Simulation summary

vdW-DF3-opt1 predicts that monoclinic Zr2NiCu (001) (space group No. 11) (d_slab = 5.9 Å) has a work function of 3.42 eV.

r2SCAN predicts that cubic NaHgPbSb (space group No. 216) has an enthalpy of formation of -0.22 eV atom⁻¹.

HSE06 predicts that monoclinic Pd4AuSn (110) (space group No. 12) (d_slab = 3.6 Å) (remark: doubtful: it includes the strain energy of another functional's geometry) has a surface energy of 1.39 J/m2.

PBEsol predicts that orthorhombic Ba2Sr2Zn (space group No. 69) has a volume per atom of 44.8 Å3/atom.